Computed values

Within r²SCAN, Pt3Te2 (R32) is found to have an rms Fermi velocity of 5.85 10⁵ m/s, a plasma frequency along the a axis of 3.71 eV, a plasma frequency along the b axis of 3.71 eV and an unscreened plasma frequency along c of 3.75 eV.
Within r²SCAN, Au2Cd3In (Pmc21) is found to have an rms Fermi velocity of 9.45 10⁵ m/s, a plasma frequency along the a axis of 6.05 eV, a plasma frequency along the b axis of 4.92 eV and an unscreened plasma frequency along c of 5.36 eV.